{"compound": "ferroelectric LN", "system": "vanadium incorporated on the Li sublattice", "method": "r²SCAN", "remark": "this charge state isn't settled", "QTAIM charge of the V atom with the defect in the +4 charge state [e]": 2.37, "QTAIM charge of the V atom with the defect in the +3 charge state [e]": 2.21, "QTAIM charge of the V atom with the defect in the +2 charge state [e]": 1.96, "QTAIM charge of the V atom with the defect in the +1 charge state [e]": 1.72, "QTAIM charge of the V atom with the defect in the -2 charge state [e]": 1.56}